{"compound": "non-crystalline Ga2O3", "system": "O atom (neighbours Ga at 1.83 Å (which has 4 O), Ga at 1.84 Å (4 O), Ga at 1.86 Å (4 O); 2.45 Å from the defect) at an O vacancy holding one H (charge +1; as H on metal; the missing O was bonded to 3 Ga; nearest metals Ga at 1.8 Å, Ga at 1.8 Å, Ga at 2.6 Å, Ga at 3.1 Å and Ga at 3.4 Å)", "method": "r2SCAN ΔSCF", "remark": "not checked against measurements; a learned potential made the glass; without the cell's charged background, about 0.2 eV higher per unit of positive charge", "O 1s core-level binding energy shift relative to the O average in the defect-free film [eV]": 0.64}